DFT results

* alpha-As2Te3 (C2/m): GGA-PBE mass per unit volume 5.73 g/cm3, energy above the convex hull of competing phases -15 meV/atom, cohesive energy (E$_{coh}$) 2.65 eV/atom [expt.: density 6.25 g/cm³ (monoclinic), cohesive energy 2.64 eV per atom (heats of formation)]
* WOF$_3$ (C2): r2SCAN+U+rVV10 mass per unit volume 6.61 g/cm3, energy above the convex hull of competing phases 90 meV/atom
* LiOH·4H2O (P1): r²SCAN mass per unit volume 1.55 g/cm3, energy above the convex hull of competing phases 38 meV/atom, cohesive energy (E$_{coh}$) 3.59 eV/atom
* CsCd2Se3 (P41212): r2SCAN+rVV10 mass per unit volume 5.12 g/cm3, energy above the convex hull of competing phases 68 meV/atom, cohesive energy (E$_{coh}$) 2.77 eV/atom
* LiMoO$_2$ (Fd-3m): r2SCAN+U+rVV10 mass per unit volume 5.27 g/cm3
* trigonal GeSb$_4$Te$_7$: vdW-DF-cx mass per unit volume 6.51 g/cm3, energy above the convex hull of competing phases 0 meV/atom [expt.: density 6.503 g/cm³ (trigonal, calculated from lattice parameters)]
* LiMgAlO$_3$ (C2/m): r²SCAN mass per unit volume 3.55 g/cm3, cohesive energy (E$_{coh}$) 5.52 eV/atom
* CdGeO$_3$ ilmenite: r²SCAN mass per unit volume 6.83 g/cm3, energy above the convex hull of competing phases 10 meV/atom, cohesive energy (E$_{coh}$) 4.33 eV/atom [expt.: CdGeO3 (diopside type, C2/c): density 5.7 g/cm³ (direct density measurement)]